Calculated properties

| Crystal | Method | Remark | Valence offset (film less substrate) [eV] | Conduction offset (film less substrate) [eV] |
|---|---|---|---|---|
| orthorhombic SrN6 (001) deposited on cubic InP (100), fit 2 | r2SCAN+rVV10 with HSE06 band edges | - | -1.51 | 2.02 |
| cubic Ge (100) deposited on cubic CaS (100) | r2SCAN+rVV10 with HSE06 band edges | - | 2.63 | -0.0942 |
| tetragonal Dy2O2Te (103) deposited on cubic BaSnO3 (110) | r2SCAN+rVV10 with HSE06 band edges | 4f levels left out | 2.49 | 1.57 |
| orthorhombic Rh2O3 (100) deposited on tetragonal Ba4As2O (001) | r2SCAN+rVV10 with HSE06 band edges | - | -0.863 | 0.568 |
| I4/mmm Sr2TiO4(001) on Pnma Sb2Se3(100) | r2SCAN+rVV10 with HSE06 band edges | - | -0.0892 | 2.10 |
| F-43m AlSb(110) on P3121 BaZnO2(10-10) | r2SCAN+rVV10 with HSE06 band edges | - | 2.82 | 0.398 |
| P21/c Ag2SiS3(10-1) on Fd-3m Ge(111), fit 2 | r2SCAN+rVV10 with HSE06 band edges | - | -1.72 | 0.120 |
| trigonal Ge2Sb2Te5 (0001) deposited on cubic VFeSb (110) | r2SCAN+rVV10 with HSE06 band edges | - | 0.518 | -0.594 |